First-principles data

[r²SCAN+rVV10] monoclinic Na2NiTe2 (sodium nickel telluride) in C2/m, no. 12: volume = 26.3 Å³ per atom
[r²SCAN+U] rhombohedral BaLaNiRuO6 in R3, no. 146: volume = 12.6 Å³ per atom
[r²SCAN+U] tetragonal Mg6CdV2O12 (magnesium cadmium vanadium oxide) in I4_1/amd, no. 141: volume = 11.0 Å³ per atom
[r²SCAN+rVV10] monoclinic PtAuSe3 (platinum gold selenide) in C2/m, no. 12: volume = 24.1 Å³ per atom
[r²SCAN+rVV10] monoclinic Ni(NH3)2Br2 in C2/m, no. 12: volume = 11.6 Å³ per atom
[r2SCAN] GdOF in C2/m: volume = 18.9 Å³ per atom
[PBE] tetragonal Ba3Cu2Te4 (barium copper telluride) in I-42d, no. 122: volume = 31.9 Å³ per atom
[r²SCAN+rVV10] rhombohedral NaAs2O3Cl in R3m, no. 160: volume = 17.1 Å³ per atom
[r2SCAN] Cs2MnCrS4 in C2: volume = 31.1 Å³ per atom
[r2SCAN] tetragonal intermetallic LaMnTl in P4/nmm, no. 129: volume = 27.1 Å³ per atom
[PBE] tetragonal intermetallic IrPtCu2 in P4/mmm, no. 123: volume = 13.6 Å³ per atom
[r²SCAN+U] triclinic Mg7Fe3O10 (magnesium iron oxide) in P-1, no. 2: volume = 9.6 Å³ per atom